Calculated properties

When the reaction Ru(EtCp)2* → Ru(cyclo[C(CHCH3)CHCHCHCH])(EtCp)* + H* on Ru(0001) precovered with 7.5 O per nm² (supercell area of 1.59 nm²) is calculated with harmonic transition-state theory on r²SCAN+rVV10//rev-vdW-DF2 (remark: the same calculation in rev-vdW-DF2 missed its lab check on clean surfaces' barriers; the barrier may be too high, as the path starts above the reactants' lowest state; any barrier to entering the layer is left out; may be too fast, as any rise to the separated fragments isn't counted), the log10 of the reaction probability per collision from the gas (300 °C, if the layer doesn't block it) is 0.0.
When α-cristobalite SiO2(101) (4.9 single silanols per nm²) with adsorbed TiF4 (molecularly adsorbed at 0.61 per nm²) is calculated with RPBE-D3//r²SCAN+rVV10 (remark: the same calculation in r2SCAN+rVV10 missed its lab check), the adsorption energy (negative if bound) is -0.54 eV.
We ran rev-vdW-DF2//r²SCAN+rVV10 on the reaction Sn(CH3)* + F* + Al(CH3)3(g) → Sn(CH3)2* + AlF(CH3)2(g) at a top Sn atom (originally bonded to 6 F) on (001) SnF4 surface (1.65 nm² supercell) (remark: not checked against measurements; a state may be metastable) and found that its reaction energy of the ligand's uptake is -0.22 eV.
We ran HSE06 ΔSCF on r²SCAN+rVV10 geometries on an O atom (in C2H3O2; bonded to C; accepting 3 H bonds from O) of reacted acetic acid (split into C2H3O2 (on Hf) and H (on O)) on hydroxylated monoclinic HfO2(-111) slab carrying 2.3 terminal OH groups, 2.3 bridging OH groups and 2.3 H2O molecules per square nanometer of surface (adsorbed at an areal density of 0.76/nm²) (remark: not checked against measurements; other products may be lower) and found that its core-level O 1s binding-energy shift (relative to O bonded to C in gaseous AcOH) is -1.56 eV.
When an intact O2 molecule in the interstitial space of amorphous In–Ga–Zn oxide (In/Ga/Zn = 3/1/2) (site beside a cavity, triplet O2 when q = 0, no metal–O bond at either end, n-type limit with E_F at the CBM, vs. O2 gas) is calculated with HSE (remark: a learned potential made the glass; not checked against measurements, and a related check on crystals missed; without dispersion; one site in one model), the formation energy (charge 0) is 0.17 eV and the formation energy (charge -1) is 0.26 eV.
We ran transition-state theory on r²SCAN-D4//PBE0-D3(BJ) on the gas-phase reaction TiCp(NMe2)3 + SiH4 → TiCpH(NMe2)2 + SiH3(NMe2) (remark: not checked against measurements; a lower saddle may have been missed) and found that its log10 of the rate per molecule in s⁻¹ under 100 Pa of the co-reactant (200 °C) is -8.4, its log10 of the rate per molecule in s⁻¹ under 100 Pa of the co-reactant (300 °C) is -6.8 and its log10 of the rate per molecule in s⁻¹ under 100 Pa of the co-reactant (400 °C) is -5.6.
When a Zn atom (neighbours O at 1.91, 1.92 and 1.96 Å; nearest metal In at 2.81 Å; 2.18 Å from the defect) at an O vacancy (charge +1; the missing O was bonded to 1 In, 1 Ga and 1 Zn; nearest metals In at 1.8 Å, Ga at 2.2 Å, Zn at 2.2 Å, Zn at 2.8 Å and Ga at 3.0 Å) in a-InGaZnO4 cooled at a rate of 3 × 10¹² K/s is calculated with r²SCAN (remark: not checked against measurements; a learned potential made the glass; it may ionize in a larger cell; the isotropic part lacks core polarization; this form is never the stable one in HSE06), the isotropic ⁶⁷Zn hyperfine coupling is 125 MHz, the principal ⁶⁷Zn hyperfine value (smallest in size) is 117 MHz, the principal ⁶⁷Zn hyperfine value (middle in size) is 119 MHz and the principal ⁶⁷Zn hyperfine value (largest in size) is 139 MHz.
When gaseous RuCpH(CO)2⁻ (doublet, anion of: dicarbonyl(cyclopentadienyl)hydridoruthenium) is calculated with ωB97X-D3(BJ) (remark: the ion is at best metastable), the Hirshfeld spin population on the cyclopentadienyl ligand is 0.18, the Hirshfeld spin population on the lone H on the central Ru is 0.00, the lowest Hirshfeld spin population on one carbonyl ligand is 0.14 and the highest Hirshfeld spin population on one carbonyl ligand is 0.30.
We ran rev-vdW-DF2 on SiH2I2 on Si-terminated TiSi(210) (b < c < a setting) (remark: this method missed its lab check on binding energies; some starts fell apart, so it may be short-lived) and found that its harmonic free energy of adsorption at 10 Pa (200 °C) is -0.78 eV, its harmonic free energy of adsorption at 10 Pa (300 °C) is -0.51 eV and its harmonic free energy of adsorption at 10 Pa (400 °C) is -0.25 eV.
We ran rev-vdW-DF2 on CH3OH* dissociation to CH2OH* + H* on the CoSi(100) surface exposing both Co and Si (remark: this method missed its lab check) and found that its activation barrier from the adsorbed reactant is 0.96 eV and its energy of the transition state relative to the gas-phase reactant is 0.12 eV.
We ran ωB97X-D3(BJ) on the gas-phase reaction Al(CH3CH(CH3)O)(CH3)2 + Si(OOH)(OSiH3)3 → Al(OOSi(OSiH3)3)(CH3)2 + CH3CH(CH3)OH (second reactant: a molecular model of a hydroperoxide; surface modeled: silica) (remark: the new group bends back onto the metal, which a surface may not allow) and found that its reaction entropy at 298 K and 1 bar is -53.0 J/(mol K) and its zero-point contribution to the reaction enthalpy is 2.2 kJ/mol.
When anatase-phase TiO2 doped with 1 Ti-site and 1 interstitial Mg per 16-formula-unit cell (lowest-energy configuration found, zero stress, space group Pmm2, ideal anatase axes a ≤ b) is calculated with GGA-PBEsol (remark: not checked against measurements), the lattice constant a is 3.804 Å, the lattice constant b is 3.832 Å, the lattice constant c is 9.452 Å and the volume per formula unit is 34.45 Å³.